gas-phase DEA pathway from Sn(GeH3)Cl3 to the fragment anion GeH3⁻ and its neutral counterpart SnCl3 / CCSD(T)//ωB97X-D3(BJ) (remark: not checked against measurements) / thermochemical threshold energy at 0 K: 1.10 eV
hydroxylated monoclinic ZrO2(-111), with 4.5 bridging OH per nm², N atom (bonded to 2 H and N, and to Zr of the surface) of intact adsorbed N2H4, coverage 0.75 per nm² / HSE06 ΔSCF on r2SCAN+rVV10 geometries (remark: not checked against measurements) / core-level N 1s binding-energy shift (relative to N bonded to 2 H and N in gaseous N2H4): -0.43 eV
H-decorated V_O near the interface of amorphous Al2O3 on SnO(001), at a depth of 2.7 Å in the SnO from interface 1 / HSE06+D3(BJ) (remark: one site in one model; one charge is only metastable; includes a wider rearrangement of the stack; its depth differs with its charge; this method missed its lab check) / transition level above valence band of SnO (0/-1): 0.82 eV
O_i near the a-SiO2/a-InGaZnO4 interface, 1.2 Å into the amorphous InGaZnO4 from interface 1, bonded to 1 In + 1 O at charge +2, bonded to 2 Ga + 1 In at charge -2 / HISS (remark: one site in one model; a metastable level in HSE06; the glass itself may hold the carrier; the defect moves or rebonds away from this site; the same calculation in HSE06 missed its lab check) / transition level above valence band of amorphous InGaZnO4 (0/-1): 2.90 eV
one C atom on free-standing graphene with a single C vacancy whose 3 rim atoms are replaced by N / r2SCAN+rVV10 (remark: r2SCAN+rVV10 missed the one such barrier measured; the atom falls into the opening, which then holds it; leaving the opening costs more; changing places with one of the sheet's atoms may be far easier) / barrier to pass through the sheet from where it lands: 0.00 eV
isolated Co adatom on Ru(0001) with 25% Au in the top layer / r2SCAN+rVV10 (remark: the slab's magnetism may be an artefact; the added element's arrangement is assumed) / distance to the nearest Ru atom (at the easiest hop's saddle): 2.32 Å / height above the clean surface's outermost atom (at the easiest hop's saddle): 1.77 Å / Bader charge (at the easiest hop's saddle): 0.35 e / magnitude of its Hirshfeld spin moment (at the easiest hop's saddle): 2.24 μB
wurtzite ZnO in P63mc, Ru on Zn's site, charge +2, no free-carrier scattering, 1e20 defects/cm³, averaged over directions / r2SCAN + T-matrix and Boltzmann transport (remark: this method missed its lab check on dopants that give free carriers; the defect's scattering is probably a little low) / lattice thermal conductivity at 300 K (with only the defect's force-constant change): 27.3 W/(m K)
Al(CH3CH(CH2)CH3)3 adsorbed on Al-terminated θ-CuAl2(001) precovered with 1.6 dmap per nm², 1.83 nm² cell, dmap: 1-dimethylamino-2-propoxide / optB88-vdW//rev-vdW-DF2 (remark: the same calculation in rev-vdW-DF2 missed its lab check on clean surfaces; the layer rearranges into a higher form than its reference, and a lower one may exist; an adsorbed state may be short-lived; it may split as it lands) / adsorption energy (negative if bound): -1.49 eV / change in adsorption energy from the clean surface (positive if weaker): -0.03 eV